First-principles data

Calculations on interstitial H in amorphous In2O3 (in cells of 150 atoms) (charge -1, with H bonded to In at 2.00 Å, In at 2.09 Å, and 2.36 Å from the nearest O) with r2SCAN (remark: a learned potential made the glass; this method's wavenumbers just missed their lab check) yield a frequency of the highest harmonic H mode of 1079 cm-1 and a Bader charge of H of -0.47 e.